We ran PET-MAD-S 1.6 (machine-learned potential) on In3Se2 [Fdd2] and found that its heat of formation is -0.40 eV per atom.
When BaSrGeS4 [P21/m] is calculated with PET-OMat-S (machine-learned potential), the heat of formation is -1.45 eV per atom.
When HfSnS4 [P21/m] is calculated with rev-vdW-DF2, the heat of formation is -1.09 eV per atom.
When V4Pt5Pd [P4/mmm] is calculated with hybrid DFT (HSE06) (remark: doubtful: it includes the strain energy of another functional's geometry), the heat of formation is -0.61 eV per atom.